First-principles data

Calculations on the Ca-Pd-Pb compound CaPdPb (P-62m) with r2SCAN yield a real permittivity ε′ at 633 nm of 2.5 and an imaginary part of the dielectric function at 633 nm of 24. With r2SCAN+rVV10, we obtain for K3Tl3MgBr8 (R-3m) a minimum magnesium–bromine bond distance d_min of 2.72 Å, a minimum potassium–bromine bond distance d_min of 3.21 Å and a minimum thallium–bromine bond distance d_min of 3.28 Å.